Computed values

crystal; space group; system; functional; remark; result
amorphous InGaZnO4 with 6.9 OH per nm²; -; "band of the Si-O stretch of O bonded to Ga and Si (mixed with the Ga-O stretch of O bonded to Ga and Si; 2 modes per cell) at the reacting site after the step O-H* + O-SiMe2(NMe2)* → (O)2SiMe2* + HNMe2 (earlier: SiMe2(NMe2)2 binds at O-H and loses NMe2 as HNMe2), 1.2 nm² cell"; GGA-PBEsol; "one small patch, and a learned potential made the glass; the product may have lower forms"; avg. bond length (stretching bonds) 1.649 angstrom
amorphous In-Ga-Zn oxide (In:Ga:Zn = 1:3:6); -; O atom (bonded to 1 Ga and 3 Zn at 1.88 to 2.04 Å), defect-free, quenched sample 7; HSE06 on r²SCAN geometries; "such values missed their lab check; a learned potential made the glass"; ¹⁷O quadrupole coupling C_Q (eQV_zz/h) 2.57 MHz
bare Rh(111); -; band of the symmetric Rh-Si stretch of SiH bonded to three Rh (one mode per cell) at the reacting site after the step SiH2Cl* → SiH2* + Cl* (earlier: SiH2Cl2 dissociates at its bond to Cl), 1.0 nm² cell; GGA-PBEsol; "such values missed their lab check in r2SCAN+rVV10; the product may have lower forms"; harmonic wavenumber 435 cm-1
Rh(111)/Si-terminated 3C-SiC(111) coincidence interface containing Zn; -; one solute atom per 0.75 nm², with SiC strained 0.7% and 0.7% to fit a 4:3 surface-cell match at 30° rotation; r²SCAN; "this method missed its lab check; an idealized interface, with no sites tried inside the SiC; the conductor would break within itself first"; "Rice-Wang change in cleavage work per impurity atom (negative when embrittling), impurity left on the Rh side of the cleaved interface -0.40 eV; ΔW_sep per unit area, solute staying with the Rh slab on separation -0.09 J m-2"
Al2Sc; No. 227; C_i-Vac_Sc; GGA-PBEsol; "not checked against measurements; a host atom left its site as it relaxed; only metastable, as the same atoms are lower as a pair"; "relative formation energy of C (most stable site = 0) under extreme Al-rich conditions, at which a native defect forms at no energy cost 1.17 eV; relative formation energy of C (most stable site = 0) under extreme Sc-rich conditions, at which a native defect forms at no energy cost 3.07 eV; formation energy above that of the most favorable C site, for chemical potentials at the middle of their allowed range 2.12 eV"
amorphous In-Zn-O with In:Zn = 1:2; -; "O atom (bonded to 4 Zn; 3.27 Å from the defect) at interstitial H (charge -1; as a hydroxyl; nearest metals Zn at 2.4 Å, In at 2.5 Å, Zn at 2.6 Å, In at 2.7 Å and Zn at 2.7 Å)"; r²SCAN; "such values missed their lab check; a learned potential made the glass; it may ionize in a larger cell; metals trap two of the electrons, and in HSE06 such forms are almost never as stable as charge +1; the sign means little, as η is near 1"; "¹⁷O quadrupole coupling C_Q (eQV_zz/h) -2.39 MHz; asymmetry parameter of the nuclear quadrupole interaction 0.91"
RuTi; Pm-3m; Ga migration by the vacancy mechanism, on Ru's site, paired with a vacancy of Ru, rich limits set by the pure elements or spontaneous vacancies, ignoring other compounds; r²SCAN; "this method missed its lab check; an upper bound; diffusion in real samples may be far faster"; "Ru-rich activation energy for diffusion via equilibrium vacancies 7.08 eV; Ti-rich activation energy for diffusion via equilibrium vacancies 5.38 eV"
beta-Ga2O3 (010) (clean surface); -; "C atom (in C2H5; bonded to 2 H and C, and to Ga of the surface) of reacted AlEt3 (split into C4H10Al (on Ga and O) and C2H5 (on Ga)), coverage = 0.73/nm2"; r²SCAN+rVV10; "the surface is metastable, as it has a lower form; other products may be lower"; "distance from C to its nearest bonded H neighbour 1.09 angstrom; maximum bond distance r_max(C–H) 1.10 angstrom; d(C–C) 1.53 angstrom; adsorbate–substrate bond distance d(C–Ga) 1.96 angstrom; z coordinate relative to the highest non-hydrogen atom of the slab without adsorbate 1.8 angstrom"
amorphous Ga-Zn oxide (Ga:Zn = 5:1); -; Ga atom (bonded to 5 O at 1.84 to 2.00 Å), defect-free, quenched sample 8; HSE06 on r²SCAN geometries; "such values missed their lab check; a learned potential made the glass; the sign means little, as η is near 1"; NQCC C_Q for Ga-71 -9.7 MHz
interstitial O at the interfaces of SiO2 with both polar surfaces of 4H-SiC; -; interface 2, 4H-SiC(000-1) (C face) against a-SiO2, site 3.9 Å into the SiO2, nearest neighbours 2 Si for charge 0 and 2 Si for charge -2; HSE; "one site in one model; includes a wider rearrangement of the stack; its rebonding leaves an atom further out short of a bond; the defect moves or rebonds away from this site; not converged with the cell's size; its depth differs with its charge; this method missed its lab check"; "defect level (-1/-2) above E_V of 4H-SiC 0.47 eV; E_CBM − ε(-1/-2) in 4H-SiC 2.67 eV; thermodynamic transition level ε(-1/-2) relative to the valence band maximum of amorphous SiO2 2.61 eV; energy from the -1/-2 transition level up to the amorphous SiO2 CBM 4.86 eV"
AlN(10-10), with one NH2 on each top Al and one H on each top N; -; reaction N-H* + AlHMe2 → N-AlMe2* + H2 (first ligand exchange), 0.93 nm² cell; r²SCAN+rVV10; -; "ZPE correction to the activation barrier, relative to the adsorbed state -0.12 eV; change in the transition-state energy on including ZPE, versus separated reactants 0.00 eV; ΔE_ZPE of adsorption, prior to reaction 0.12 eV; ZPE(separated products) − ZPE(separated reactants) -0.11 eV"
C; Fd-3m; Be on C's site next to a vacancy of C, charge -3, spin 1/2, about Cs symmetry, nucleus: C with 4 C at 1.49 to 1.55 Å, 1.49 Å from the atom with the most spin, mean of 2 alike; r²SCAN on HSE06 geometries; -; Voronoi spin population of the atom -0.005 electrons
second intermediate in the aqueous cleavage of the Si-O bond of Si(OH)3-OH by H3PO4; -; "1 further explicit water, etchant at 1 mol/L, associative path; at this point: adduct"; ωB97M-V/SMD//B3LYP-D4; -; "Wiberg bond index of the Si–O bond to the leaving group 0.27; partial charge on the central Si from IAO population analysis 1.90 e; leaving-oxygen IAO charge -0.69 e"
pristine (-111) facet of m-ZrO2; -; "Si atom (in C3H9Si; bonded to 3 C, and to O of the surface) of reacted SiMe3(OMe) (split into C3H9Si (on O) and CH3O (on Zr)), coverage = 0.75/nm2"; PBEsol ΔSCF on r²SCAN+rVV10 geometries; "not checked against measurements; other products may be lower"; core-level Si 2p3/2 binding-energy shift (relative to Si bonded to O and 3 C in gaseous SiMe3(OMe)) -0.35 eV
clean (101) facet of anatase-phase TiO2; -; ordered monolayer of the carboxylic acid C12H24O3 (R-COOH → RCOO* + H*, R = 11-hydroxyundecyl, H* on a surface anion), coverage 3.45 molecules nm⁻², 2 per surface cell; rev-vdW-DF2; "this kind of calculation missed its lab check; such tilts were far too large"; average tail tilt angle from the surface normal 50.5 deg
amorphous mixed oxide of indium, gallium and zinc in the atomic proportions 3:2:1; -; O atom (of those within 4 Å) whose 1s level changes most at an O vacancy (charge +2); r²SCAN ΔSCF; "not checked against measurements; a learned potential made the glass; without the cell's charged background, about 0.2 eV higher per unit of positive charge; some sites aren't minima in HSE06; some sites include a lasting rearrangement of the glass"; "mean shift in O 1s core-electron binding energy (ΔCEBE) across 36 sites, measured from the oxygen average in the defect-free film 0.38 eV; O 1s BE shift vs. the defect-free film's O mean (lowest of 36 sites) -0.66 eV; highest O 1s core-level shift among 36 sites, relative to the mean O 1s binding energy of the defect-free film 1.46 eV; average O 1s binding energy of the 4 sites bonded to 2 In and 1 Ga minus the average for O in the defect-free film 0.18 eV; O 1s XPS binding-energy shift from the element's average in the defect-free film (mean over the 5 sites with a bonding environment of 2 In, 1 Ga and 1 Zn) 0.62 eV; mean shift in O 1s core-electron binding energy (ΔCEBE) across the 3 sites whose first coordination shell is 3 In, measured from the O average in the defect-free film 0.13 eV"
gallium arsenide; -; B_Ga-Vac_Ga, charge -2, spin 1/2, about Cs symmetry, nucleus: B with 4 As at 2.13 to 2.16 Å, part of the defect, 2.13 Å from the atom with the most spin; HSE; -; "C_Q(¹¹B) 0.18 MHz; Voronoi spin population of the atom 0.013 electrons; atomic s spin population ρ_s (PAW sphere) -0.002 electrons; l = 1 component of the spin population in the atom's PAW sphere -0.002 electrons"
MgO(100) after 11.4 per nm² O-to-2 F replacements on the bare surface; -; recoil ejection of O from the surface, O atom 2.09 Å below the topmost atom, with 4 O-Mg bonds to the surface, recoil along the outward surface normal, 1.41 nm² cell, 0 K; PBEsol on r²SCAN geometries; not checked against measurements; unrelaxed removal energy of neutral O (all atoms fixed) 9.76 eV
zincblende SiGe; No. 216; Sn_Ge-Vac_Si, alloy with ordered site occupancies, energetically preferred defect structure taken separately for each charge; HSE; not checked against measurements; "(-1/-2) charge transition level above the VBM at -1.5% hydrostatic volume change 0.652 eV; (-1/-2) charge transition level above the VBM at +1.5% hydrostatic volume change 0.668 eV; E_v-referenced -1/-2 charge-state transition energy at -2% biaxial strain in the (001) plane, most favourable orientation 0.670 eV; E_v-referenced -1/-2 charge-state transition energy at +2% biaxial strain in the (001) plane, most favourable orientation 0.589 eV; ε(-1/-2) − E_VBM for the lowest-energy orientation under [110] uniaxial stress at -1% strain 0.576 eV; ε(-1/-2) − E_VBM for the lowest-energy orientation under [110] uniaxial stress at +1% strain 0.633 eV"
gaseous Sc(C5HMe4)3 (C5HMe4 has SMILES Cc1c(C)c(C)[cH-]c1C); -; from the crystalline phase in R-3 with Z_prim = 2, hypothetical structure borrowing the Lu analogue's packing; rev-vdW-DF2; -; "total dipole moment 0.02 D; lowest harmonic vibrational frequency 49 cm-1; mean Sc-C bond length 2.640 angstrom"
pristine Al(111); -; ordered monolayer of the phosphonic acid C2H7O3P (R-PO(OH)2 → RPO3H* + ½ H2, R = ethyl), coverage 3.63 molecules nm⁻², 1 per surface cell; rev-vdW-DF2; "not checked against measurements; a thicker slab binds a little more weakly"; "reaction energy per molecule relative to the uncoated surface and gas-phase molecules (negative = favorable) -2.65 eV; ΔE_rxn per unit area (vs uncoated surface + gas, negative if exothermic) -9.6 eV/nm²"
amorphous mixed oxide of indium, gallium and zinc in the atomic proportions 3:1:2; -; "H atom (neighbours In at 1.79 Å (which has 4 O), In at 2.10 Å (5 O); nearest O at 2.51 and 2.58 Å) at an O vacancy holding two H (charge 0; as two H on metals; the missing O was bonded to 4 In; nearest metals In at 2.1 Å, In at 2.2 Å, In at 2.5 Å, In at 2.5 Å and Ga at 3.6 Å)"; r²SCAN; "such values missed their lab check, which had only other elements; a learned potential made the glass"; "²H quadrupolar coupling constant (C_Q) 0.054 MHz; asymmetry parameter of the nuclear quadrupole interaction 0.28"
sapphire (alumina); -; N_O-Vac_Al, C1 geometry, q = -3; RPBE at r²SCAN's lattice; -; ⟨d(N–Al)⟩ over 3 Al neighbors of the defect N 1.845 angstrom
clean GaN(10-10) surface; -; "surface Ga atom (bonded to 3 N, and to Cl of the adsorbate; 0.1 Å below the adsorbate-free surface's top heavy atom; one of 2 alike) beside reacted Si2Cl6 (split into Cl4Si2 (on Ga and N) and 2 × Cl (on Ga)), coverage = 1.01/nm2"; r²SCAN on r²SCAN+rVV10 geometries; other products may be lower; "ground-state Bader charge of Ga 1.61 e; Bader charge of Ga with the core hole (hole charge included) 1.84 e; range of initial-state Ga 2p3/2 core-level shifts among like atoms (max − min) 0.06 eV"
Zn4SeS3; No. 215; N_S center, alloy with ordered site occupancies; r²SCAN; -; "minimum N–Zn interatomic distance in charge state 0 1.98 angstrom; displacement of N from the lattice site in charge state 0 0.01 angstrom"
Cu2Al3; No. 164; free-standing [10-10] nanowire (d = 0.48 nm), 9 atoms per unit cell, composition Al5Cu4; RPBE on rescaled r²SCAN geometries; "this method missed its lab check on elements' work functions; partly reconstructed from the ideal cut"; workfunction ϕ 4.03 eV
B-niobium pentoxide; No. 15; Fe_Nb center; DD-RSH-CAM; "a charge may not be stable; this method missed its lab check on levels"; PL FWHM (300 K, electron capture, initial charge -1) 0.81 eV
gaseous WF4(NHMe2); -; name: (dimethylamine)tetrafluorotungsten; ωB97M-V//ωB97X-D3(BJ); not checked against measurements; adiabatic electron affinity (AEA) with the anion as a loose complex of fragments 1.24 eV
CaF2; Fm-3m; Na on Ca's site, net spin 2 μB at charge +1 and 1 μB at charge 0; r²SCAN; "one charge would lose its carrier to a band; such energies were too low in their lab check"; "vertical PL energy, conduction band electron captured by the defect at q = +1 6.12 eV; vertical photoionization energy for hole emission from charge state +1 1.91 eV"
(Sr, Ti)-codoped w-GaN with Sr on 25% and Ti on 25% of cation sites; -; fully relaxed Ga24Sr12Ti12N48 supercell, one special quasi-random structure; HSE; not checked against measurements; thickness-mode electromechanical coupling coefficient kt² 4.2 %
ruthenium; No. 194; ordered substitutional alloy with In occupying 1/16 of the Ru sites, Ru15In (P-6m2), uncharged cell, stretched in the [0001] direction with all other strains free to relax; r²SCAN; run without spin, though a magnetic state lies lower at the highest stress; "transverse strain along [2-1-10] at 15% tensile strain -2.8 %; transverse strain along [2-1-10] at 17.5% tensile strain -3.2 %"
post-reaction complex for the gas-phase ligand metathesis SnHCl + AlH3 → SnH2 + AlH2Cl; -; S = 0; ωB97X-D3(BJ); -; "S − S(separated reactants) at 298 K and 1 bar -147.9 J/(mol K); bond length d_Sn–Al of the additional bond between the two reacting species 2.80 angstrom; Mayer bond order of the additional Sn–Al bond between the two reactants 0.42; bond length d_Sn–H of the additional bond between the two reacting species 1.95 angstrom; Mayer bond order of the additional Sn–H bond between the two reactants 0.44; sum of Hirshfeld atomic charges Σq over the fragment from reactant 1 -0.05 e"